First-principles data

1. InOs2O6 (P42/mnm, #136): r2SCAN theoretical band gap 0.00 eV
2. RbBi2IF6 (Imm2): DD-r2SCANH with spin-orbit coupling theoretical band gap 4.56 eV
3. AgAl3S5 (P21, #4): HSE06 theoretical band gap 3.36 eV
4. NpPd2Ge2 (P4/nmm, #129): r2SCAN theoretical band gap 0.00 eV
5. tetragonal TlF (P4/nmm, #129): HSE06 theoretical band gap 4.11 eV
6. NbBr2Cl3 (P63/mmc, #194): HSE06 theoretical band gap 3.05 eV
7. K2NaCuF6 (Fm-3m, #225): HSE06 theoretical band gap 4.17 eV
8. Li3N (P6/mmm, #191), start: r²SCAN: GW (G0W0 from r2SCAN) theoretical band gap 2.30 eV; vs experiment: band gap 2.2 eV (300 K)
9. RbSbO2 (C2/c, #15): HSE06 theoretical band gap 3.28 eV
10. Na2MgCl4 (I-42d, #122): r2SCAN+rVV10 theoretical band gap 5.76 eV
11. Sr5As3H (P63/mcm, #193): HSE06 theoretical band gap 1.25 eV
12. K2BaI4 (I-42d, #122): HSE06 theoretical band gap 4.94 eV
13. Hg3Re2O8 (P-1, #2): HSE06 theoretical band gap 2.53 eV
14. Rb2Co2O5 (Cmce, #64): r2SCAN+U theoretical band gap 1.82 eV
15. NaHgMnF6 (P21, #4): r2SCAN+U+rVV10 theoretical band gap 2.12 eV
16. Sr2NiRhO6 (P21/c): r2SCAN+U theoretical band gap 0.61 eV
17. RbBiF6 (R-3): PBE theoretical band gap 2.93 eV
18. NaSr2ReO6 (P21/c): GW (G0W0 from r2SCAN) theoretical band gap 4.22 eV
19. KFeO3 (Fd-3m, #227): PBE theoretical band gap 0.00 eV
20. Ba2Mg3As2Te2 (P2/m, #10): DD-r2SCANH with spin-orbit coupling theoretical band gap 2.23 eV
21. cubic CaZrF6: HSE06 theoretical band gap 9.26 eV
22. LiSiB (Pnma): HSE06 theoretical band gap 0.26 eV
23. CuZnBS3 (C2221, #20): an optimally tuned hybrid with spin-orbit coupling theoretical band gap 3.24 eV
24. CsClO4 (P-3m1, #164): HSE06 theoretical band gap 7.43 eV
25. GdPt6Si3 (P63/m, #176): r2SCAN theoretical band gap 0.00 eV
26. Tl2CuBeF6 (Cmcm, #63): r2SCAN theoretical band gap 1.40 eV
27. TlTeO3F3 (R3, #146): r2SCAN+rVV10 theoretical band gap 1.40 eV
28. TlTaO3 (R3m, #160): HSE06 theoretical band gap 1.98 eV
29. CdZn7 (P-6m2, #187): r2SCAN theoretical band gap 0.00 eV
30. KLu2F7 (Cmmm, #65): r2SCAN theoretical band gap 6.61 eV
31. ZnBe2N2 (P63mc, #186): HSE06 theoretical band gap 3.65 eV
32. NaAg4S2I (Cm, #8): HSE06 theoretical band gap 1.48 eV